Calculated properties

compound; system; method; remark; C_Q (e²qQ/h) of ¹⁷O [MHz]; quadrupole asymmetry parameter η
low-density amorphous InGaZnO4 (5.53 g/cm³); "O atom (bonded to 2 In and 2 Zn; 3.44 Å from the defect) at interstitial H (charge +1; as a hydroxyl; nearest metals In at 2.6 Å, In at 2.7 Å, Zn at 2.8 Å, Zn at 3.0 Å and In at 3.1 Å)"; DFT-r2SCAN; "such values missed their lab check; a learned potential made the glass; the sign means little, as η is near 1"; -1.94; 0.90